Computed values

* C5H5Br3GaN (space group P2_1/c): rVV10 formation energy -0.39 eV per atom
* C6H12Te2 (space group P-1): r2SCAN meta-GGA (remark: doubtful: it includes the strain energy of another functional's geometry) formation energy -0.04 eV per atom
* ordered Mg0.25Hg0.75S0.625Se0.375 (space group P3m1): DFT (PBEsol) formation energy -0.46 eV per atom
* PbCd3S4 (space group Pm): DFT (PBEsol) formation energy -0.52 eV per atom
* LaCo2P (space group Cmmm), spins ferromagnetic: GAM (remark: doubtful: it includes the strain energy of another functional's geometry) formation energy -0.30 eV per atom
* ordered In0.2Ga0.4Al0.4P (space group C222_1): DFT (PBEsol) formation energy -0.42 eV per atom
* TaZnAl2 (space group P4/mmm): vdW-DF3-opt2 formation energy -0.16 eV per atom
* InMn4NiSe8 (space group F-43m): vdW-DF2 (remark: doubtful) formation energy -0.44 eV per atom